DFT results

| Compound | Symmetry | Functional | Density ρ [g/cc] | Cohesion energy [eV/atom] | Density of states at the Fermi energy [per eV per atom] |
|---|---|---|---|---|---|
| HfZr6Se8 | Fm-3m | r2SCAN | 7.04 | 5.35 | 0.782 |